First-principles data

PBEsol on HSE06 geometries predicts that Ta on Al's site in wurtzite AlN (space group P63mc) (charge -1, spin 3/2, about Cs symmetry, nucleus: N with 3 Al at 1.82 to 1.86 Å and 1 Ta at 2.08 Å, 2.08 Å from the atom with the most spin, mean of 2 alike) (remark: sensitive to the k-mesh) has a ¹⁴N isotropic hyperfine coupling constant of 2.59 MHz, a ¹⁴N anisotropic hyperfine constant b (A∥ = a + 2b) of -0.87 MHz and a net unpaired spin inside the atomic Voronoi polyhedron of 0.146 electrons.
r2SCAN on HSE06 geometries gives a lithium–beryllium defect pair (Li_{Ga}–Be_{i}) in α-GaN (charge +1, spin 1/2, about Cs symmetry, nucleus: N with 4 Ga at 1.94 to 1.95 Å, 2.97 Å from the atom with the most spin, mean of 2 alike) (remark: in a test radical the isotropic part was over 25% off the all-electron value) a ¹⁴N isotropic hyperfine coupling constant of 4.10 MHz and a ¹⁴N anisotropic hyperfine constant b (A∥ = a + 2b) of 3.18 MHz.
r2SCAN on HSE06 geometries predicts that Mg on Si's site next to interstitial O in β-Si3N4 (space group P63/m) (charge -1, spin 1/2, about Cs symmetry, nucleus: N with 1 O at 1.34 Å, 2 Si at 1.79 Å and 1 Mg at 2.22 Å, 1.34 Å from the atom with the most spin) (remark: in a test radical the isotropic part was over 25% off the all-electron value) has a ¹⁴N isotropic hyperfine coupling constant of 19.0 MHz and a ¹⁴N anisotropic hyperfine constant b (A∥ = a + 2b) of 14.1 MHz.
HSE gives a sulfur–vacancy defect pair (S_{N}–v_{B}) in zinc blende BN (charge +1, spin 1/2, about Cs symmetry, nucleus: N with 3 B at 1.53 to 1.55 Å, with the most spin, mean of 2 alike) (remark: may be spin-contaminated) a ¹⁴N isotropic hyperfine coupling constant of 46.9 MHz, a ¹⁴N anisotropic hyperfine constant b (A∥ = a + 2b) of 33.0 MHz, a ¹⁴N nuclear quadrupole coupling constant of 2.79 MHz, a nuclear quadrupole coupling asymmetry η of 0.04, a net unpaired spin inside the atomic Voronoi polyhedron of 0.604 electrons and a s contribution to the site's PAW-sphere spin magnetisation of 0.024 electrons.